DFT results

When a Pb-on-Ga substitution in monoclinic Ga₂O₃ (6-coordinate Ga site, mean Ga–O bond length 2.00 Å, spin-only moments 0 μB (charge +1) and 1 μB (charge 0)) is calculated with r2SCAN (remark: one charge is never the lowest (negative U); such energies were too low in their lab check), the vertical photoionization energy for electron emission from charge state 0 is 1.66 eV. We ran HISS on a Sr-on-Hf substitution paired with a Li interstitial defect in monoclinic HfO₂ (spin magnetic moments of 1 and 0 μB in charge states +2 and +1, respectively) (remark: the host also self-traps holes; such values missed their lab check) and found that its vertical absorption energy for exciting a valence band electron to the defect at charge +2 is 2.35 eV. When a Sn-on-La substitution in A-type La₂O₃ (spin magnetic moments of 1 and 0 μB in charge states -2 and -3, respectively) is calculated with r2SCAN (remark: one charge is never the lowest (negative U); the same atoms are lower as another defect; such energies were too low in their lab check), the vertical photoionization energy for electron emission from charge state -3 is 1.52 eV. When Au on Zr's site in monoclinic ZrO2 (P21/c) (net spin 0 μB at charge +1 and 1 μB at charge 0) is calculated with DD-r2SCAN (remark: one charge is never the lowest (negative U); the host also self-traps holes; such values missed their lab check), the vertical absorption energy for exciting a valence band electron to the defect at charge +1 is 4.68 eV. When a Pd-on-Ti substitution in rutile TiO₂ (spin magnetic moments of 1 and 0 μB in charge states +1 and 0, respectively) is calculated with HSE06 (remark: the same atoms are lower as another defect; depends on the cell's size; the host also self-traps holes; such energies were too low in their lab check), the vertical absorption energy for exciting a valence band electron to the defect at charge +1 is 1.40 eV.